With TPSS, we obtain for L12 MnNi3 in Pm-3m, no. 221 a magnetic moment per atom of 1.27 μB/atom. Measurements on it find a saturation moment per atom of 1.1 μB (Cu3Au type, 0 K, ordered state).